Formula, System, Method, Weight of Ca-centered 4s orbitals in the vertical-ionization hole orbital [%], Weight of H-centered 1s orbitals in the vertical-ionization hole orbital [%], Contribution from outside the free atoms' occupied shells to the orbital emptied by vertical ionisation [%], RMS radius of the vertically ionized orbital [Å]
gaseous CaH, name: calcium monohydride, ωB97M-V//ωB97X-D3(BJ), 71, 15, 14, 2.3